According to PBEsol on r²SCAN+rVV10 geometries, a N vacancy at the 180° domain wall on (11-20) in wurtzite AlN (armchair IDB, q = +1, 1 defect per 107 Å² of wall, rigid planar wall motion) (remark: not checked against measurements) has a domain-wall motion barrier without the defect, for the same wall area of 1.873 eV.

At the r²SCAN on r²SCAN+rVV10 geometries level, substitutional Al_Hf defect at the (100) 180° domain wall of Pca2_1 Hf0.5Zr0.5O2 (tetragonal pattern preserved, polar layers aligned, layered cation ordering alternating along c, charge state -1, defect at (0, 0, 0) in the nonpolar parent cell, one defect per 51 Å² of wall area, wall motion with O remaining inside its cation tetrahedron) (remark: not checked against measurements; depends on the cell's width) shows a domain-wall motion barrier without the defect, for the same wall area of 0.292 eV.

According to LDA on r²SCAN+rVV10 geometries, H in place of O at the 180° domain wall on (21-30) in wurtzite ZnO (an IDB* with a kink every 2½ cells, whose step moves those kinks, charge +1, one defect per 89 Å² of wall) (remark: not checked against measurements) has a domain-wall motion barrier without the defect, for the same wall area of 0.524 eV.

At the PBEsol on r²SCAN+rVV10 geometries level, a (100) 180° domain wall decorated with an oxygen vacancy in tetragonal PbTiO3 (a, b lattice-matched to SrTiO3, defect charge +2 e, position (0, 0.5, 0.5) in fractions of the non-polar parent unit cell, 1 defect/65 Å² of domain wall, wall constrained to stay flat while moving) (remark: not checked against measurements) shows a domain-wall motion barrier without the defect, for the same wall area of 0.317 eV.

According to LDA on r²SCAN+rVV10 geometries, scandium replacing aluminum paired with a vacancy of nitrogen at the 180-degree domain wall on (21-30) in wurtzite AlN (IDB* inversion domain boundary, kinks every 2½ unit cells, wall step by motion of these kinks, defect charge +1, positions (0.333, 0.667, 0) and (-0.333, 0.333, 0) in units of the nonpolar parent's lattice vectors, 1 defect per 82 Å² of wall) (remark: not checked against measurements) has a domain-wall motion barrier without the defect, for the same wall area of 0.976 eV.

According to r²SCAN on r²SCAN+rVV10 geometries, H⁺ bonded to N at the 180° (10-10) domain wall in wurtzite AlN (IDB* zigzag wall, q = +1, 185 Å² of wall per defect, wall kept planar as it moves) (remark: not checked against measurements) has a domain-wall motion barrier without the defect, for the same wall area of 6.017 eV.

At the LDA on r²SCAN+rVV10 geometries level, an O vacancy at the 180° domain wall on (11-20) in wurtzite ZnO (armchair IDB, q = +2, 1 defect per 116 Å² of wall, rigid planar wall motion) (remark: not checked against measurements) shows a domain-wall motion barrier without the defect, for the same wall area of 1.039 eV.

At the r²SCAN+rVV10 level, polar orthorhombic Pca2₁ Hf0.5Zr0.5O2 with an O vacancy at the 180° domain wall on (110) (with the tetragonal pattern reversed and the polar layers in register, cations ordered in planes that alternate along c, charge +2, defect at (0.25, 0.75, 0.25) of the non-polar parent's cell, 3-fold O site, one defect per 74 Å² of wall, wall moving with oxygen crossing the cation plane) (remark: not checked against measurements; depends on the cell's width) shows a domain-wall motion barrier without the defect, for the same wall area of 0.245 eV.